Calculations on TiO₂ (α-PbO₂ prototype, 16 f.u.) with 2 Ga-for-Ti and 1 Mo-for-Ti substitutions (lowest in energy of the arrangements tried, cell shape and volume relaxed) with r2SCAN+rVV10 (remark: this method missed its lab check; these methods wrongly put other TiO2 phases below rutile; the α-PbO2-type cell's phonons weren't tested) yield a ΔE_tot w.r.t. the rutile-type phase of -21.4 meV per formula unit. Calculations on anatase-type TiO₂ with Ti-site co-doping by 2 Sc and 1 Mo per 16 formula units (lowest in energy of the arrangements tried, cell shape and volume relaxed) with r2SCAN+rVV10 (remark: this method missed its lab check; the rutile cell can't hold a distortion that may lower it; these methods wrongly put other TiO2 phases below rutile) yield a ΔE_tot w.r.t. the rutile-type phase of 4.4 meV per formula unit. With DFT (PBEsol), we obtain for anatase TiO2 with 3 B for Ti and 1 interstitial B in 16 formula units (lowest arrangement found, stress-free) (remark: the same calculation in r2SCAN+rVV10 missed its lab check; the rutile cell can't hold a distortion that may lower it; these methods wrongly put other TiO2 phases below rutile) a ΔE_tot w.r.t. the rutile-type phase of 9.4 meV per formula unit. With HSE06 on r2SCAN+rVV10 geometries, we obtain for an anatase TiO₂ supercell of 16 formula units with 1 Zn substituting for Ti and 2 F for O (lowest in energy of the arrangements tried, cell shape and volume relaxed) (remark: the same calculation in r2SCAN+rVV10 missed its lab check; these methods wrongly put other TiO2 phases below rutile) a ΔE_tot w.r.t. the rutile-type phase of -62.0 meV per formula unit.